According to HSE, Al on Ga's site next to Cd on Ga's site in wurtzite GaN in P63mc (charge 0, spin 1/2, about Cs symmetry, nucleus: Ga with 4 N at 1.92 to 1.96 Å, 5.16 Å from the atom with the most spin, mean of 2 alike) has a ⁶⁹Ga quadrupolar coupling constant C_Q of -7.02 MHz, a nuclear quadrupole coupling asymmetry η of 0.68, a local spin population from Voronoi analysis of 0.002 electrons, a s contribution to the site's PAW-sphere spin magnetisation of -0.001 electrons, a p-orbital spin population in the atom's PAW sphere of 0.002 electrons and a N_d↑ − N_d↓ in the atom's PAW sphere of 0.003 electrons.